DFT results

| compound | space group | system | experimental value | method | calculated min. direct gap [eV] |
|---|---|---|---|---|---|
| CuAu-ordered InGaSb2 | P-4m2 | - | Ga0.5In0.5Sb (alloy, F-43m): band gap 0.43 eV | HSE06 hybrid DFT | 0.233 |
| LaF3 (lanthanum(III) fluoride) | Pnma | -0.5% uniaxial strain along [100] | unstrained LaF3 (P-3c1): band gap 10.0 eV (approximate value) | DFT (PBE) | 6.252 |
| WMoS3Se | P3m1 | -2.25% biaxial strain in the (0001) plane, other dimensions held | - | DFT (PBE) | 1.448 |
| CuBiAsCl | P3m1 | - | - | PBE+D3(BJ) | 0.722 |
| Sr2ZnN2 | I4/mmm | - | - | GW (G₀W₀@PBE) | 1.697 |
| In2AlP3 | Cc | - | - | RPBE | 1.488 |
| InGa2AlO6 | R3 | +2% uniaxial strain along [0001], other dimensions held | - | HSE06@PBE | 3.903 |
| LiPS3 | C2/m | - | - | DFT (PBE) | 2.098 |
| Cd5ZnS5Se | P31m | - | - | DFT (PBEsol) | 1.033 |
| InGaSSe | P3m1 | +1.5% biaxial strain in the (0001) plane | - | PBE+D3(BJ) | 0.532 |
| Na5LiS6 | Amm2 | -2.25% biaxial strain in the (001) plane, other dimensions held | - | HSE06@PBE | 2.755 |
| MoSe2 (molybdenum(IV) selenide) | - | 2D sheet, +2% biaxial strain in its plane | - | GFN1-xTB (tight binding) | 1.103 |